According to rev-vdW-DF2, CH3NCH2* → CH3NCH* + H* on the Mo/N-terminated β-Mo2N(001) surface has a C-H distance in the transition state (breaking bond) of 1.74 Å, a magnitude of the transition state's imaginary frequency (rigid slab) of 645 cm-1, a net Bader charge on the adsorbate in the transition state of -1.00 e and a zero-point correction to the forward barrier of -0.10 eV.
According to rev-vdW-DF2, the reaction Ni(CH2CHCH2)2* → Ni(CH2CHCH2)(CH2CHCH)* + H* on Ni/Si-terminated NiSi(111) has a C-H distance in the transition state (breaking bond) of 1.66 Å, a magnitude of the transition state's imaginary frequency (rigid slab) of 795 cm-1, a net Bader charge on the adsorbate in the transition state of -1.56 e and a zero-point correction to the forward barrier of -0.20 eV.
According to rev-vdW-DF2, the reaction cyclo[CH2CH2CH2CH2CH2CH2CH2CH2]* → cyclo[CH2CH2CH2CH2CH2CH2CH2CH]* + H* on Ir(211) has a C-H distance in the transition state (breaking bond) of 1.52 Å, a magnitude of the transition state's imaginary frequency (rigid slab) of 761 cm-1, a net Bader charge on the adsorbate in the transition state of 0.08 e and a zero-point correction to the forward barrier of -0.10 eV.
At the rev-vdW-DF2 level, the dissociation of adsorbed CH3CHCHC into adsorbed CH2CHCHC and H on the N/Ti-terminated TiN(100) surface shows a C-H distance in the transition state (breaking bond) of 1.51 Å, a magnitude of the transition state's imaginary frequency (rigid slab) of 1192 cm-1, a net Bader charge on the adsorbate in the transition state of -0.24 e and a zero-point correction to the forward barrier of -0.10 eV.
At the rev-vdW-DF2 level, the dissociation of adsorbed CH3C(CH)O into adsorbed CH3C(C)O and H on Co(0001) shows a C-H distance in the transition state (breaking bond) of 1.70 Å, a magnitude of the transition state's imaginary frequency (rigid slab) of 739 cm-1, a net Bader charge on the adsorbate in the transition state of -0.82 e and a zero-point correction to the forward barrier of -0.14 eV.
At the rev-vdW-DF2 level, the elementary step CHCHCHCHCHCH* → CHCHCHCHCHC* + H* on the Al-terminated (110) surface of γ-TiAl shows a C-H distance in the transition state (breaking bond) of 1.65 Å, a magnitude of the transition state's imaginary frequency (rigid slab) of 1011 cm-1, a net Bader charge on the adsorbate in the transition state of -4.39 e and a zero-point correction to the forward barrier of -0.12 eV.
According to rev-vdW-DF2, the reaction CHC(O)O* → CC(O)O* + H* on Ru(10-15) has a C-H distance in the transition state (breaking bond) of 1.36 Å, a magnitude of the transition state's imaginary frequency (rigid slab) of 403 cm-1, a net Bader charge on the adsorbate in the transition state of -1.24 e and a zero-point correction to the forward barrier of -0.17 eV.
At the rev-vdW-DF2 level, the reaction CH3CH2CH2C* → CH3CH2CHC* + H* on Si-terminated hexagonal MoSi2(10-11) shows a C-H distance in the transition state (breaking bond) of 1.51 Å, a magnitude of the transition state's imaginary frequency (rigid slab) of 596 cm-1, a net Bader charge on the adsorbate in the transition state of -1.63 e and a zero-point correction to the forward barrier of -0.15 eV.
According to rev-vdW-DF2, the dissociation of adsorbed CH2CHN into adsorbed CHCHN and H on the Al/Ni-terminated NiAl(110) surface has a C-H distance in the transition state (breaking bond) of 1.76 Å, a magnitude of the transition state's imaginary frequency (rigid slab) of 749 cm-1, a net Bader charge on the adsorbate in the transition state of -1.88 e and a zero-point correction to the forward barrier of -0.15 eV.
According to rev-vdW-DF2, the reaction CH3C(O)2CHC(CH2)O* + O* → CH3C(O)2CC(CH2)O* + OH* on Rh(211) has a C-H distance in the transition state (breaking bond) of 1.56 Å, a H-O distance in the transition state (forming bond) of 1.12 Å, a magnitude of the transition state's imaginary frequency (rigid slab) of 724 cm-1, a net Bader charge on the adsorbate in the transition state of -1.92 e and a zero-point correction to the forward barrier of -0.17 eV.
According to rev-vdW-DF2, the reaction cod* → cyclo[CCH2CH2CHCHCH2CH2CH]* + H* on Al-terminated θ-CuAl2(001) (cod: 1,5-cyclooctadiene) has a C-H distance in the transition state (breaking bond) of 1.56 Å, a magnitude of the transition state's imaginary frequency (rigid slab) of 1215 cm-1, a net Bader charge on the adsorbate in the transition state of -2.31 e and a zero-point correction to the forward barrier of -0.19 eV.
At the rev-vdW-DF2 level, the dissociation of adsorbed CH2CHCH2 into adsorbed CH2CHCH and H on Mo(110) shows a C-H distance in the transition state (breaking bond) of 1.76 Å, a magnitude of the transition state's imaginary frequency (rigid slab) of 795 cm-1, a net Bader charge on the adsorbate in the transition state of -1.13 e and a zero-point correction to the forward barrier of -0.15 eV.
According to rev-vdW-DF2, the reaction CH2CHNH2* → CHCHNH2* + H* on Si-terminated NiSi2(111) has a C-H distance in the transition state (breaking bond) of 1.58 Å, a magnitude of the transition state's imaginary frequency (rigid slab) of 842 cm-1, a net Bader charge on the adsorbate in the transition state of -0.43 e and a zero-point correction to the forward barrier of -0.23 eV.
According to rev-vdW-DF2, dissociation of surface-bound cyclo[C(CH2CH3)CH2CH2CH2CH2] into cyclo[C(CH2CH3)CH2CH2CH2CH]* and H* on CoSi2(111) terminated by Si has a C-H distance in the transition state (breaking bond) of 1.64 Å, a magnitude of the transition state's imaginary frequency (rigid slab) of 403 cm-1, a net Bader charge on the adsorbate in the transition state of -0.32 e and a zero-point correction to the forward barrier of -0.20 eV.
At the rev-vdW-DF2 level, the dissociation of adsorbed CH3CN into adsorbed CH2CN and H on Ni(111) shows a C-H distance in the transition state (breaking bond) of 1.60 Å, a magnitude of the transition state's imaginary frequency (rigid slab) of 1023 cm-1, a net Bader charge on the adsorbate in the transition state of -0.71 e and a zero-point correction to the forward barrier of -0.17 eV.
At the rev-vdW-DF2 level, the reaction CHNH* → CNH* + H* on Co/Si-terminated CoSi(100) shows a C-H distance in the transition state (breaking bond) of 1.54 Å, a magnitude of the transition state's imaginary frequency (rigid slab) of 538 cm-1, a net Bader charge on the adsorbate in the transition state of -0.17 e and a zero-point correction to the forward barrier of -0.19 eV.